First-principles data

- Sn3Ge3P8 (space group P-6, no. 174): GGA-PBEsol atomic volume 26 Å^3/atom
- YAgPb intermetallic (space group P-62m, no. 189), (10-10) face, 13.1 Å film: GGA-PBE workfunction 3.1 eV
- potassium molybdenum silver carbide KMo2AgC2 (space group P-6m2, no. 187), indium-for-silver substitution (InAg), 1 in 4: GGA-PBE unit cell dimension a 3.161 Å, lattice parameter c 11.06 Å, mean dopant-site bond length (CN = 12) 3.098 Å, relative change in volume per atom 0.770 %
- PdAl intermetallic, (001)-oriented slab, about 7 Å thick, with Ge for the outermost Al: RPBE calculated band gap E_g 0.0 eV